Q: What does MACE-MPA-0 (machine-learned potential) give for La6Sc2SO (space group No. 225) (remark: doubtful: the cell and its end members may not have kept one structure)?
A: The energy of mixing ΔE_mix (reference states: La3ScO and La3ScS, both in space group Pm-3m) is 2.429 meV atom⁻¹.